| Compound | Space group | Case | Theory | Average nearest-neighbour interatomic distance [Å] | Film thickness (nucleus to nucleus) [Å] | Shortest interatomic distance [Å] |
|---|---|---|---|---|---|---|
| Ti3V2N4 | C2/m, monoclinic | (001) slab, d_slab = 12.4 Å | r²SCAN | 1.986 | 10.65 | 1.881 |